α-cristobalite SiO2(101) surface with 4.9 single silanol groups per nm², intact adsorbed HNMe2, surface concentration Γ = 0.61 nm⁻²; r2SCAN on r2SCAN+rVV10 geometries; adsorbate-induced vacuum level shift relative to the adsorbate-free surface -0.50 eV